Ag2CdSiSe2S2 (C2), (100) surface
functional: r2SCAN
remark: may be polar
surface energy σ: 0.94 J m-2

Sr(OH)Cl (P63mc), (10-10) surface
functional: r2SCAN+rVV10
surface energy σ: 0.51 J m-2

tetragonal AgMg2AlTe4 (I-42m, no. 121), (102) face
functional: r2SCAN+rVV10
surface energy σ: 0.47 J m-2

Chevrel phase LiMo6Se8 (R-3, no. 148), (11-20) face
functional: r2SCAN
surface energy σ: 0.40 J m-2

orthorhombic BaSi6N8 (Imm2, no. 44), (011) face
functional: r2SCAN+rVV10
surface energy σ: 2.49 J m-2

cubic HfW (Pm-3m, no. 221), (110) face
functional: r2SCAN
surface energy σ: 2.29 J m-2

orthorhombic Re3Fe13 (Amm2, no. 38), (120) face
functional: r2SCAN
surface energy σ: 2.85 J m-2

Mg3ZnS4 (Pmn21), (100) surface
functional: r2SCAN
surface energy σ: 0.60 J m-2

ZrPd (Cmcm), (111) surface
functional: r2SCAN+rVV10
surface energy σ: 1.85 J m-2

tetragonal In4PbBi3 (I4/mcm, no. 140), (100) face
functional: r2SCAN+rVV10
surface energy σ: 0.48 J m-2

hexagonal GdFe4B (P6/mmm, no. 191), (21-30) face
functional: r2SCAN
surface energy σ: 2.22 J m-2

Ta4FeGa (P4/mcc), (100) surface
functional: r2SCAN
surface energy σ: 2.53 J m-2

cubic NaCd3 (Fm-3m, no. 225), (100) face
functional: r2SCAN+rVV10
surface energy σ: 0.59 J m-2

cubic Li2MgSi (P-43m, no. 215), (321) face
functional: r2SCAN
remark: perhaps lowered by a distortion
surface energy σ: 0.84 J m-2

orthorhombic La2Te (Pnma, no. 62), (201) face
functional: r2SCAN+rVV10
remark: perhaps lowered by a distortion
surface energy σ: 0.82 J m-2

monoclinic HgCd2Te3 (Cc, no. 9), (33-1) face
functional: r2SCAN
surface energy σ: 0.23 J m-2